{"compound": "ScCo3B", "space_group": "Pm-3m", "method": "DFT (r2SCAN)", "site moments (Sc) [μB]": -0.05}
{"compound": "Ba2PdGa", "space_group": "R3m", "method": "r²SCAN+rVV10", "site moments (Pd) [μB]": 0.07, "site moments (Ga) [μB]": 0.07}
{"compound": "KNpTe2", "space_group": "R-3m", "method": "r²SCAN+rVV10", "site moments (Np) [μB]": 3.86, "site moments (Te) [μB]": -0.05}
{"compound": "Ag3PdCl8", "space_group": "R-3m, #166", "method": "r²SCAN+rVV10", "site moments (Ag) [μB]": 0.15}